Within HISS + transition-state theory with r²SCAN prefactors, an O vacancy trapping two H in amorphous InGaZnO$_4$ prepared by cooling at 3 K/ps (mean across sites) (remark: a learned potential made the glass; not checked against measurements; in r2SCAN it would probably ionise first at some sites) is found to have a log10 of the lowest-barrier hop's rate per second (charge 0, H moves among the metals, at 100 °C) of 1.5, a log10 of the lowest-barrier hop's rate per second (charge 0, H moves among the metals, at 250 °C) of 4.9 and a log10 of the lowest-barrier hop's rate per second (charge 0, H moves among the metals, at 400 °C) of 6.8.
an O vacancy in amorphous In-Ga-Zn oxide (In:Ga:Zn = 3:1:1) (mean over sites) was studied in HSE06 (relaxed in HSE06) + transition-state theory with r²SCAN prefactors (remark: a learned potential made the glass; not checked against measurements), where its log10 of the lowest-barrier hop's rate per second (charge +2, the vacancy moves, at 100 °C) equals 5.3, its log10 of the lowest-barrier hop's rate per second (charge +2, the vacancy moves, at 250 °C) equals 7.4 and its log10 of the lowest-barrier hop's rate per second (charge +2, the vacancy moves, at 400 °C) equals 8.7.
V_O containing one H in amorphous In_1Ga_1Zn_4O_x (mean across sites) was studied in DD-PBE0 + transition-state theory with r²SCAN prefactors (remark: a learned potential made the glass; not checked against measurements; in r2SCAN it would probably ionise first at some sites), where its log10 of the lowest-barrier hop's rate per second (charge +1, from H on metal to a hydroxyl, at 100 °C) equals -4.3, its log10 of the lowest-barrier hop's rate per second (charge +1, from H on metal to a hydroxyl, at 250 °C) equals 0.7 and its log10 of the lowest-barrier hop's rate per second (charge +1, from H on metal to a hydroxyl, at 400 °C) equals 3.5.
Within DD-PBE0 + transition-state theory with r²SCAN prefactors, an interstitial H$_2$ molecule in amorphous In-Ga-Zn oxide (In:Ga:Zn = 2:3:1) (averaged over sites lining the voids) (remark: a learned potential made the glass; not checked against measurements) is found to have a log10 of the lowest-barrier hop's rate per second (charge 0, from H2 to one H on metal and a hydroxyl, at 100 °C) of 4.1, a log10 of the lowest-barrier hop's rate per second (charge 0, from H2 to one H on metal and a hydroxyl, at 250 °C) of 6.3 and a log10 of the lowest-barrier hop's rate per second (charge 0, from H2 to one H on metal and a hydroxyl, at 400 °C) of 7.5.
oxygen vacancy in amorphous indium–gallium–zinc oxide (In:Ga:Zn atomic ratio 4:1:1) (mean across sites) was studied in DD-PBE0 + transition-state theory with r²SCAN prefactors (remark: a learned potential made the glass; not checked against measurements), where its log10 of the lowest-barrier hop's rate per second (charge +2, the vacancy moves, at 100 °C) equals 5.2, its log10 of the lowest-barrier hop's rate per second (charge +2, the vacancy moves, at 250 °C) equals 7.4 and its log10 of the lowest-barrier hop's rate per second (charge +2, the vacancy moves, at 400 °C) equals 8.7.
V_O in a-In-Ga-O (In:Ga = 1:5) (mean across sites) was studied in r²SCAN + transition-state theory (remark: a learned potential made the glass; not checked against measurements), where its log10 of the lowest-barrier hop's rate per second (charge +2, the vacancy moves, at 100 °C) equals 3.7, its log10 of the lowest-barrier hop's rate per second (charge +2, the vacancy moves, at 250 °C) equals 6.4 and its log10 of the lowest-barrier hop's rate per second (charge +2, the vacancy moves, at 400 °C) equals 7.9.
interstitial H in amorphous In-Ga oxide (In:Ga = 1:2) (mean over sites) was studied in DD-PBE0 + transition-state theory with r²SCAN prefactors (remark: a learned potential made the glass; not checked against measurements; in r2SCAN it would probably ionise first at some sites), where its log10 of the lowest-barrier hop's rate per second (charge -1, H moves among the metals, at 100 °C) equals 0.7, its log10 of the lowest-barrier hop's rate per second (charge -1, H moves among the metals, at 250 °C) equals 4.2 and its log10 of the lowest-barrier hop's rate per second (charge -1, H moves among the metals, at 400 °C) equals 6.2.
Within DD-PBE0 + transition-state theory with r²SCAN prefactors, an interstitial H$_2$ molecule in amorphous In-Ga-Zn oxide (In:Ga:Zn = 5:1:3) (averaged over sites lining the voids) (remark: a learned potential made the glass; not checked against measurements) is found to have a log10 of the lowest-barrier hop's rate per second (charge 0, H2 moves to another place, at 100 °C) of -4.1, a log10 of the lowest-barrier hop's rate per second (charge 0, H2 moves to another place, at 250 °C) of 0.6 and a log10 of the lowest-barrier hop's rate per second (charge 0, H2 moves to another place, at 400 °C) of 3.3.
interstitial H in amorphous Ga-Zn oxide (Ga:Zn = 2:1) (mean over sites) was studied in r²SCAN + transition-state theory (remark: a learned potential made the glass; not checked against measurements), where its log10 of the lowest-barrier hop's rate per second (charge -1, from H on metal to a hydroxyl, at 100 °C) equals -6.2, its log10 of the lowest-barrier hop's rate per second (charge -1, from H on metal to a hydroxyl, at 250 °C) equals -0.7 and its log10 of the lowest-barrier hop's rate per second (charge -1, from H on metal to a hydroxyl, at 400 °C) equals 2.4.
an interstitial H$_2$ molecule in amorphous In-Ga-Zn oxide (In:Ga:Zn = 4:2:3) (averaged over sites lining the voids) was studied in HSE06 (relaxed in HSE06) + transition-state theory with r²SCAN prefactors (remark: a learned potential made the glass; not checked against measurements), where its log10 of the lowest-barrier hop's rate per second (charge 0, H2 moves to another place, at 100 °C) equals -7.7, its log10 of the lowest-barrier hop's rate per second (charge 0, H2 moves to another place, at 250 °C) equals -1.9 and its log10 of the lowest-barrier hop's rate per second (charge 0, H2 moves to another place, at 400 °C) equals 1.3.
a single H$_2$ molecule in an interstitial position in amorphous 1:2 In-Zn oxide (averaged over sites lining the voids) was studied in HISS + transition-state theory with r²SCAN prefactors (remark: a learned potential made the glass; not checked against measurements), where its log10 of the lowest-barrier hop's rate per second (charge 0, H2 moves to another place, at 100 °C) equals -3.4, its log10 of the lowest-barrier hop's rate per second (charge 0, H2 moves to another place, at 250 °C) equals 1.1 and its log10 of the lowest-barrier hop's rate per second (charge 0, H2 moves to another place, at 400 °C) equals 3.6.
Within HSE06 (relaxed in HSE06) + transition-state theory with r²SCAN prefactors, an O vacancy occupied by two H in amorphous Ga$_2$O$_3$ (mean across sites) (remark: a learned potential made the glass; not checked against measurements) is found to have a log10 of the lowest-barrier hop's rate per second (charge 0, from two H on metals to H2, at 100 °C) of -5.3, a log10 of the lowest-barrier hop's rate per second (charge 0, from two H on metals to H2, at 250 °C) of -0.1 and a log10 of the lowest-barrier hop's rate per second (charge 0, from two H on metals to H2, at 400 °C) of 2.9.
an O vacancy holding two H in amorphous In-Ga-Zn oxide (In:Ga:Zn = 1:1:2) (mean over sites) was studied in HSE06 (relaxed in HSE06) + transition-state theory with r²SCAN prefactors (remark: a learned potential made the glass; not checked against measurements; in r2SCAN it would probably ionise first at some sites), where its log10 of the lowest-barrier hop's rate per second (charge 0, from two H on metals to H2, at 100 °C) equals -2.6, its log10 of the lowest-barrier hop's rate per second (charge 0, from two H on metals to H2, at 250 °C) equals 2.0 and its log10 of the lowest-barrier hop's rate per second (charge 0, from two H on metals to H2, at 400 °C) equals 4.5.
oxygen vacancy in amorphous indium–gallium–zinc oxide (In:Ga:Zn atomic ratio 1:3:6) (mean across sites) was studied in DD-PBE0 + transition-state theory with r²SCAN prefactors (remark: a learned potential made the glass; not checked against measurements), where its log10 of the lowest-barrier hop's rate per second (charge +2, the vacancy moves, at 100 °C) equals 3.1, its log10 of the lowest-barrier hop's rate per second (charge +2, the vacancy moves, at 250 °C) equals 6.0 and its log10 of the lowest-barrier hop's rate per second (charge +2, the vacancy moves, at 400 °C) equals 7.6.
a single H substituting for one O in amorphous In–Zn oxide of composition In:Zn = 5:1 (mean across sites) was studied in HSE06 (relaxed in HSE06) + transition-state theory with r²SCAN prefactors (remark: a learned potential made the glass; not checked against measurements; in r2SCAN it would probably ionise first at some sites), where its log10 of the lowest-barrier hop's rate per second (charge +1, from H on metal to a hydroxyl, at 100 °C) equals -1.3, its log10 of the lowest-barrier hop's rate per second (charge +1, from H on metal to a hydroxyl, at 250 °C) equals 2.8 and its log10 of the lowest-barrier hop's rate per second (charge +1, from H on metal to a hydroxyl, at 400 °C) equals 5.2.
Within HSE06 (relaxed in HSE06) + transition-state theory with r²SCAN prefactors, a single H substituting for one O in amorphous In–Zn oxide of composition In:Zn = 1:5 (mean across sites) (remark: a learned potential made the glass; not checked against measurements; in r2SCAN it would probably ionise first at some sites) is found to have a log10 of the lowest-barrier hop's rate per second (charge +1, from H on metal to a hydroxyl, at 100 °C) of -3.3, a log10 of the lowest-barrier hop's rate per second (charge +1, from H on metal to a hydroxyl, at 250 °C) of 1.4 and a log10 of the lowest-barrier hop's rate per second (charge +1, from H on metal to a hydroxyl, at 400 °C) of 4.1.
Within HSE06 (relaxed in HSE06) + transition-state theory with r²SCAN prefactors, interstitial H in amorphous In-Ga-Zn oxide (In:Ga:Zn = 2:2:1) (mean over sites) (remark: a learned potential made the glass; not checked against measurements) is found to have a log10 of the lowest-barrier hop's rate per second (charge +1, the proton moves to another O, at 100 °C) of 5.1, a log10 of the lowest-barrier hop's rate per second (charge +1, the proton moves to another O, at 250 °C) of 7.2 and a log10 of the lowest-barrier hop's rate per second (charge +1, the proton moves to another O, at 400 °C) of 8.6.
a V_O+2H complex in a-InGaZnO (In:Ga:Zn = 1:4:1) (mean across sites) was studied in r²SCAN + transition-state theory (remark: a learned potential made the glass; not checked against measurements), where its log10 of the lowest-barrier hop's rate per second (charge 0, from two H on metals to H2, at 100 °C) equals -4.3, its log10 of the lowest-barrier hop's rate per second (charge 0, from two H on metals to H2, at 250 °C) equals 0.8 and its log10 of the lowest-barrier hop's rate per second (charge 0, from two H on metals to H2, at 400 °C) equals 3.6.
an interstitial H$_2$ molecule in amorphous In-Ga-Zn oxide (In:Ga:Zn = 10:1:1) (averaged over sites lining the voids) was studied in HISS + transition-state theory with r²SCAN prefactors (remark: a learned potential made the glass; not checked against measurements), where its log10 of the lowest-barrier hop's rate per second (charge 0, H2 moves to another place, at 100 °C) equals -1.6, its log10 of the lowest-barrier hop's rate per second (charge 0, H2 moves to another place, at 250 °C) equals 2.4 and its log10 of the lowest-barrier hop's rate per second (charge 0, H2 moves to another place, at 400 °C) equals 4.6.
Within HSE06 (relaxed in HSE06) + transition-state theory with r²SCAN prefactors, V_O in a-In-Ga-O (In:Ga = 1:1) (mean across sites) (remark: a learned potential made the glass; not checked against measurements) is found to have a log10 of the lowest-barrier hop's rate per second (charge +2, the vacancy moves, at 100 °C) of 3.2, a log10 of the lowest-barrier hop's rate per second (charge +2, the vacancy moves, at 250 °C) of 6.1 and a log10 of the lowest-barrier hop's rate per second (charge +2, the vacancy moves, at 400 °C) of 7.7.
V_O containing one H in amorphous In_1Ga_2Zn_1O_x (mean across sites) was studied in HSE06 (relaxed in HSE06) + transition-state theory with r²SCAN prefactors (remark: a learned potential made the glass; not checked against measurements; in r2SCAN it would probably ionise first at some sites), where its log10 of the lowest-barrier hop's rate per second (charge +1, H moves among the metals, at 100 °C) equals -8.3, its log10 of the lowest-barrier hop's rate per second (charge +1, H moves among the metals, at 250 °C) equals -2.0 and its log10 of the lowest-barrier hop's rate per second (charge +1, H moves among the metals, at 400 °C) equals 1.4.
Within DD-PBE0 + transition-state theory with r²SCAN prefactors, interstitial H in amorphous In-Ga-Zn oxide (In:Ga:Zn = 5:1:6) (mean over sites) (remark: a learned potential made the glass; not checked against measurements; only 8 of 28 sites gave a value; in r2SCAN it would probably ionise first at some sites; a larger cell would probably lower r2SCAN's barrier at most sites) is found to have a log10 of the lowest-barrier hop's rate per second (charge -1, from H on metal to a hydroxyl, at 100 °C) of -2.6, a log10 of the lowest-barrier hop's rate per second (charge -1, from H on metal to a hydroxyl, at 250 °C) of 1.9 and a log10 of the lowest-barrier hop's rate per second (charge -1, from H on metal to a hydroxyl, at 400 °C) of 4.4.
interstitial H in amorphous In-Ga-Zn-O with an In:Ga:Zn atomic ratio of 3:2:1 (mean across sites) was studied in HSE06 + transition-state theory with r²SCAN prefactors (remark: a learned potential made the glass; not checked against measurements; only 14 of 32 sites gave a value; in r2SCAN it would probably ionise first at some sites; a larger cell would probably lower r2SCAN's barrier at some sites), where its log10 of the lowest-barrier hop's rate per second (charge -1, from H on metal to a hydroxyl, at 100 °C) equals 1.7, its log10 of the lowest-barrier hop's rate per second (charge -1, from H on metal to a hydroxyl, at 250 °C) equals 4.9 and its log10 of the lowest-barrier hop's rate per second (charge -1, from H on metal to a hydroxyl, at 400 °C) equals 6.8.
Within r²SCAN + transition-state theory, two H at a single O vacancy site in amorphous Ga Zn oxide with Ga and Zn in the atomic ratio 1:2 (mean across sites) (remark: a learned potential made the glass; not checked against measurements) is found to have a log10 of the lowest-barrier hop's rate per second (charge 0, from two H on metals to one H on metal and a hydroxyl, at 100 °C) of -5.2, a log10 of the lowest-barrier hop's rate per second (charge 0, from two H on metals to one H on metal and a hydroxyl, at 250 °C) of 0.0 and a log10 of the lowest-barrier hop's rate per second (charge 0, from two H on metals to one H on metal and a hydroxyl, at 400 °C) of 2.9.